Crystal, Space group, Functional, Electronic DOS in a window of about ±0.2 eV centered on the Fermi energy [states/eV per atom]
Ag2In2Sb, P-3m1, HSE06, 0.415